Simulation summary

With N12, we obtain for RhGaBr6 [C2] (remark: doubtful: it includes the strain energy of another functional's geometry) a formation enthalpy of -0.61 eV/atom.
With SevenNet-0 (machine-learned potential), we obtain for monoclinic TaTi₃Si₂Ge₂ [Pm, #6] a formation enthalpy of -0.64 eV/atom.